{"formula": "Sr2Hg", "sg": "I4/mmm", "xc": "GGA-PBEsol", "ω_log [meV]": 6.4, "λ × mean-squared phonon energy [meV²]": 16}
{"formula": "SrCu2GeAs", "sg": "I4mm, No. 107", "xc": "GGA-PBEsol", "ω_log [meV]": 11.4, "λ × mean-squared phonon energy [meV²]": 68}